Simulation summary

| crystal | symmetry | case | functional | remark | result |
|---|---|---|---|---|---|
| α-cristobalite SiO2(101) with 4.9 single silanols per nm² | - | etch step (*CH2)(*O)2SiF + H(g) → (*O)2SiF• + *CH3 (H• breaking the Si-C back bond, from the C side; CH2 in place of one of the site's O neighbours), 1.63 nm² cell | rev-vdW-DF2//r2SCAN+rVV10 | not checked against measurements | adsorption energy before reaction (negative if bound) -0.06 eV |
| reaction AlH(acac)* → AlH* + acac* on Al-terminated θ-CuAl2(001) | - | acac: acetylacetonate | RPBE//rev-vdW-DF2 | the surface itself rearranges | activation barrier from the adsorbed reactant 0.83 eV |
| amorphous In-Ga-Zn oxide (In:Ga:Zn = 1:2:1) | - | O atom (bonded to 2 In and 1 Ga at 1.93 to 2.04 Å), defect-free, quenched sample 3 | r²SCAN | such values missed their lab check; a learned potential made the glass; the sign means little, as η is near 1 | quadrupole coupling C_Q of ¹⁷O 6.03 MHz; field-gradient asymmetry η 0.91 |
| CHCHCHC on Al/Sc-terminated Al3Sc(111) | - | - | r2SCAN+rVV10//rev-vdW-DF2 | the same calculation in rev-vdW-DF2 missed its lab check | formation energy (against CH4(g) and H2(g)) 4.84 eV |
| clean Ir(111) | - | O atom (in C6H5CoO; bonded to C) of the adsorbed product of the step CoCp(CO)2 → Co(C5H5)(CO)* + CO*, θ = 0.98 nm⁻² | PBEsol ΔSCF on r2SCAN+rVV10 geometries | its lab check passed, but had no case like this; the product may have lower forms | core-level O 1s binding energy (from the Fermi level, calibrated to one measured line) 531.01 eV |
| single W atom on free-standing ML 1H-WSe2 with a pair of nearest-neighbour vacant Se columns | - | - | RPBE on r2SCAN+rVV10 geometries | the same calculation in r2SCAN+rVV10 missed its lab check | binding energy (at its deepest site, against the free atom, positive if bound) 5.38 eV; energy relative to the free atom (at the transition state for passing through) -4.12 eV; energy relative to an adatom on the pristine sheet (at its deepest site) -4.79 eV; energy relative to an adatom on the pristine sheet (at the transition state for passing through) -3.54 eV |
| otherwise H-covered Si(001)-2×1 | - | reaction AsH2* + H* → AsH* + H2(g) (elimination from an adsorbed fragment; the group's H leaves with the other site's H) at neighbouring atoms of two dimers in one row (Si-AsH2 and Si-H), 2.36 nm² cell | r2SCAN+rVV10 | its electronic state is in doubt; the saddle may be that of another motion | H-H distance at the transition state (a bond that the reaction forms) 0.76 Å; As-H distance at the transition state (a bond that the reaction breaks) 2.69 Å; Si-H distance at the transition state (a bond that the reaction breaks) 2.67 Å; lower bound on the transition state's imaginary frequency 96 cm-1 |
| the reaction CH2COH* → CHCOH* + H* on Rh(111) | - | - | harmonic transition-state theory on rev-vdW-DF2 | this method missed its lab check on barriers | log10 of the forward rate constant in s⁻¹ (200 °C) 11.3; log10 of the forward rate constant in s⁻¹ (300 °C) 11.6; log10 of the forward rate constant in s⁻¹ (400 °C) 11.8; log10 of the backward rate constant in s⁻¹ (300 °C, per site at unit coverages) 7.3 |
| XeF2/h-BN (freestanding monolayer) | - | undissociated, 0.74 molecules/nm² | rev-vdW-DF2//r2SCAN+rVV10 | not checked against measurements; at best metastable, as a reacted form is lower in r2SCAN+rVV10 | adsorption energy (negative if bound) -0.23 eV |
| O vacancy with added S near the amorphous Al2O3/amorphous InGaZnO4 interface | - | 0.2 Å from interface 1 on the amorphous InGaZnO4 side | HISS | one site in one model; a lower structure may be missing; includes a wider rearrangement of the stack; not checked against measurements | passivation reaction energy (negative if exothermic) exchanging atoms with orthorhombic S8 (Fermi level at mid-gap of amorphous InGaZnO4) -1.27 eV; passivation reaction energy (negative if exothermic) from H2S, releasing H2 (Fermi level at mid-gap of amorphous InGaZnO4) -0.78 eV |
| free pair of neutral palladium and hafnium atoms | - | ΔE = E_pair − ΣE_atom, lowest electronic state identified | scalar-relativistic PBE0 | not checked against measurements | interaction energy (0.35 Å apart) 10943.5 eV; interaction energy (0.4 Å apart) 7475.1 eV; interaction energy (0.45 Å apart) 5184.8 eV; interaction energy (0.5 Å apart) 3640.0 eV; interaction energy (0.6 Å apart) 1935.7 eV; interaction energy (0.7 Å apart) 1098.3 eV |
| an As dangling bond (backed by one As, one Ga and one In) near the interface of Al2O3 on As-terminated In0.5Ga0.5As(001) | - | 1.3 Å into the In0.5Ga0.5As from interface 1, the upper As-terminated (001) face of In0.5Ga0.5As against Al2O3, total charge 0, reaction: As• + H2 → As-H + H | LC-ωPBE + transition-state theory with a kT/h prefactor | one path at one site in one model; the dangling bond's spin starts on another atom; the released atom ends up bonded, not free; the reactants have a lower arrangement; not checked against measurements | log10 of the zero-point-corrected forward rate per second (at 125 °C) -1.7; log10 of the zero-point-corrected forward rate per second (at 400 °C) 4.5 |
| gas-phase reaction TiF(OMe)3 → Ti(OMe)3 + F | - | - | ωB97M-V//PBE0-D3(BJ) | - | bond dissociation enthalpy at 298 K 553.2 kJ/mol; Gibbs energy of reaction at 298 K and 1 bar 501 kJ/mol; Gibbs energy of reaction at 500 K and 1 bar 464 kJ/mol; Gibbs energy of reaction at 700 K and 1 bar 428 kJ/mol |
| cubic Mo | #229 | Ti on Mo's site at the 1/2⟨111⟩ edge dislocation, b = 1/2⟨111⟩, line direction ⟨112⟩, slip plane (110), defect spacing of 7.7 Å along the line | r2SCAN on PBEsol geometries | this method missed its lab check in other metals | binding energy to the dislocation (positive if they attract) 0.14 eV |
| amorphous In-Ga-Zn oxide (In:Ga:Zn = 1:1:2) | - | O atom (bonded to 2 In and 2 Zn at 1.99 to 2.09 Å), defect-free, quenched sample 2 | LAK on r2SCAN geometries | such values missed their lab check; a learned potential made the glass; the sign means little, as η is near 1 | quadrupole coupling C_Q of ¹⁷O -1.94 MHz |
| a-Si3N4 surface bearing 4.3 NH2 groups and 4.3 NH groups per nm² | - | bis(ethylcyclopentadienyl)ruthenium adsorbed on a full inhibitor layer of methanesulfonic acid (bound by MeSO3H + NH2* → CH3SO3* + NH3; 3.4 per nm²), 1.16 nm² supercell | optB88-vdW//r2SCAN+rVV10 | not checked against measurements; one patch of a glass that a learned potential made; the slab has a lower form | molecular adsorption energy (negative if bound) -0.99 eV |
| OH-terminated a-Al2O3 (rearranged) after substitution of F for 1.8 OH per nm² | - | reaction OH(surface) + HF(g) → F(surface) + H2O(g), 1.11 nm² surface cell | HSE06//r2SCAN+rVV10 | not checked against measurements; one patch of a glass that a learned potential made | mean reaction energy (from zero up to this coverage) -0.53 eV; mean reaction energy (from 0.9 per nm² up to this coverage) -0.45 eV |
| free pair of neutral chlorine and titanium atoms | - | ΔE = E_pair − ΣE_atom, lowest electronic state identified | scalar-relativistic Hartree-Fock | not checked against measurements | interaction energy (0.5 Å apart) 828.2 eV; interaction energy (0.6 Å apart) 499.3 eV; interaction energy (0.7 Å apart) 317.1 eV; interaction energy (0.8 Å apart) 196.1 eV; interaction energy (0.9 Å apart) 121.4 eV; interaction energy (1 Å apart) 78.73 eV |
| glassy InGaZnO4 | - | O atom (bonded to 1 Ga and 3 Zn; 2.87 Å from the defect) at an O vacancy (charge 0; the missing O was bonded to 3 In and 1 Ga; nearest metals Ga at 1.4 Å, In at 1.9 Å, In at 2.2 Å, In at 2.6 Å and Ga at 3.4 Å) | r²SCAN | not checked against measurements; a learned potential made the glass; with the core hole its sign may differ | initial-state O 1s binding-energy shift (relative to its element's mean in the defect-free film) 0.26 eV; initial-state O 1s binding-energy shift (relative to the same atom without the defect) -0.19 eV |
| orthorhombic K-Au-Sn compound KAu3Sn3 | #59 | structure optimized with r2SCAN, axes chosen so that c > b > a | r2SCAN + spin-orbit coupling + Boltzmann transport with a constant mean free path | the same calculation in r2SCAN missed its lab check | apparent carrier density from the size of the mean Hall coefficient at 295 K 7.76 ×10²² cm⁻³; Hall mobility at 295 K per nm of mean free path 0.372 cm²/(V s) |
| amorphous In-Ga oxide (In:Ga = 1:1) | - | O atom (bonded to 3 Ga; 3.48 Å from the defect) at an O vacancy holding two H (charge +2; as one H on metal and a hydroxyl; the missing O was bonded to 1 In and 2 Ga; nearest metals In at 2.0 Å, Ga at 2.2 Å, Ga at 2.2 Å, Ga at 3.2 Å and In at 3.3 Å) | r²SCAN | not checked against measurements; a learned potential made the glass; the structure isn't a minimum in HSE06; without the cell's charged background, about 0.2 eV higher per unit of positive charge; with the core hole its sign may differ | initial-state O 1s binding-energy shift (relative to its element's mean in the defect-free film) 0.61 eV; initial-state O 1s binding-energy shift (relative to the same atom without the defect) 0.66 eV |
| hexagonal CdS | - | point defect Y_Cd | DD-RSH-CAM | - | distance from the Y atom to its nearest neighbour, S (charge +1) 2.58 Å; displacement of the Y atom from the lattice site (charge +1) 0.07 Å |
| zinc-blende InP | #216 | point defect Li_In, spin magnetic moments of 0 and 1 μB in charge states 0 and -1, respectively | HSE06 | from an extrapolated curve; such values missed their lab check | relaxation energy (charge 0, from the geometry of charge -1) 0.88 eV; relaxation energy (charge -1, from the geometry of charge 0) 2.06 eV |
| CoSi2(110) slab with Co/Si termination and a CH2CHCH2 adsorbate layer | - | surface cell area 1.21 nm² | r2SCAN+rVV10//rev-vdW-DF2 | not checked against measurements; lies above a mixture of thinner and denser layers in rev-vdW-DF2 | mean formation energy per adsorbate (4.1 per nm², against CH4(g) and H2(g)) 2.57 eV; mean formation energy per adsorbate (5.8 per nm², against CH4(g) and H2(g)) 3.10 eV |